DFT results

gaseous CdCl2⁻, doublet, anion of: cadmium dichloride by ωB97X-D3(BJ) => Hirshfeld charge on the Cd atom 0.10 e, Hirshfeld charge on each Cl atom -0.55 e, Hirshfeld spin population on the Cd atom 0.79, Hirshfeld spin population on each Cl atom 0.11
gaseous CdF⁺, singlet, cation of: cadmium monofluoride by ωB97X-D3(BJ) => Hirshfeld charge on the Cd atom 1.27 e, Hirshfeld charge on the F atom -0.27 e
gaseous Cd(OH)2, name: dihydroxocadmium by ωB97X-D3(BJ) => Hirshfeld charge on the Cd atom 0.66 e, Hirshfeld charge on each hydroxo ligand -0.33 e
gaseous CdMe2⁺, doublet, cation of: dimethylcadmium by ωB97X-D3(BJ) => Hirshfeld charge on the Cd atom 0.67 e, Hirshfeld charge on each methyl ligand 0.17 e, Hirshfeld spin population on the Cd atom 0.01, Hirshfeld spin population on each methyl ligand 0.49
gaseous CdBr, name: cadmium monobromide by ωB97X-D3(BJ) => Hirshfeld charge on the Cd atom 0.35 e, Hirshfeld charge on the Br atom -0.35 e, Hirshfeld spin population on the Cd atom 0.81, Hirshfeld spin population on the Br atom 0.19
gaseous CdBr2, name: cadmium dibromide by ωB97X-D3(BJ) => Hirshfeld charge on the Cd atom 0.56 e, Hirshfeld charge on each Br atom -0.28 e